DFT results

1. Th₂CI₃ (space group #12): r2SCAN+D4 atomic volume 33.9 Å3/atom
2. Ag₂MgBr₄ (space group #121): r2SCAN+rVV10 calculated minimum direct band gap 2.59 eV
3. Na3MoCl6 (space group P-31c): r2SCAN+rVV10 net spin moment 0.00 μB/atom
4. Ca₂VO₃ (space group #164): r2SCAN+U maximum magnetic moment on an individual atom 2.22 μB, saturation magnetic polarisation Js 0.00 T, energetic preference for ferromagnetism over the lowest-lying alternative ordering -101 meV per magnetic atom
5. AgZnInTe3 (space group C222): HSE06 calculated minimum direct band gap 1.02 eV, calculated band gap with SOC 0.79 eV
6. Sr₃W₂O₉ (space group #15), Fᵢ center: r2SCAN effective volume of one added fluorine atom 25.8 Å³, change in total magnetic moment of the cell on adding one F atom 1 μB
7. Ta₃Se₄ (space group #176): r2SCAN+rVV10 elongation of the equilibrium crystal habit 1.29, degree of flatness of the equilibrium particle shape 1, Wulff area ratio A_{hkl}/A_total for the dominant form 45 %, mean surface energy of the equilibrium morphology 0.88 J m⁻², E_f of a 5 nm nanoparticle -0.691 eV per atom, ECS sphericity 0.94
8. Li₈LaMg₄₈Sc₇O₆₄ (space group #139): r2SCAN net spin moment 0.00 μB/atom
9. Cu₆ZnO₈ (111) (space group #225): r2SCAN r²SCAN adsorption energy of O 3.20 eV, DFT-r2SCAN OH adsorption energy 0.86 eV, ΔE(O*) − ΔE(OH*) computed with r2SCAN 2.34 eV
10. La₄SeS₂ (space group #166): r2SCAN density 5.63 g/cm3, decomposition energy ΔEd (compound minus competing phases) 48 meV atom⁻¹, cohesion energy 5.44 eV per atom, density of states at the Fermi level 0.59 per eV per atom
11. CsCuTeS₃ (space group #198): HSE06 calculated band-gap energy 2.76 eV; vs experiment: CsCuTeS3 (cubic): band gap = 2.15 eV
12. TiPt₂Cu (114) (space group #139): r2SCAN surface energy 2.24 J m⁻²
13. Fe₃AlSi₂ (110) (space group #123), spin polarisation off: r2SCAN work function 4.84 eV
14. NiRu₅Al₆ (100) (space group #71), spin polarisation off: r2SCAN work function 4.77 eV
15. 211 MAX phase Nb₂AlC (101̄1): r2SCAN surface energy 2.39 J m⁻²
16. AlCr₄Se₈ (space group #216): r2SCAN atomic volume 21.7 Å3/atom
17. La₄Mg₃O₉ (101) (space group #9): r2SCAN surface energy 0.86 J m⁻²
18. In₄Se₃S₂ (space group #12): r2SCANh density 5.69 g/cm3, decomposition energy ΔEd (compound minus competing phases) 104 meV atom⁻¹
19. La₂Pd₃Al₂ (space group #63): r2SCAN net spin moment 0.00 μB/atom
20. Y₃IrO₆ (space group #148), Caᵢ center: the study of a defect (r2SCAN, against HSE06's band edges) defect formation energy at mid-gap under the most favorable growth conditions 3.64 eV, interstitial E_f at EF = Eg/2 (elemental chemical potential) -1.41 eV
21. Gd₂Co₂Al (112) (space group #71): r2SCAN work function 3.57 eV
22. Cs₄InI₅ (space group #79): r2SCAN+rVV10 density 4.00 g/cm3, decomposition energy ΔEd (compound minus competing phases) 56 meV atom⁻¹, cohesion energy 2.79 eV per atom
23. Zr3Sb (space group I-4): r2SCAN+rVV10 density 7.14 g/cm3, cohesion energy 5.78 eV per atom, density of states at the Fermi level 0.596 per eV per atom
24. Sb₃S₂ (space group #12): r2SCAN+D4 net spin moment 0.00 μB/atom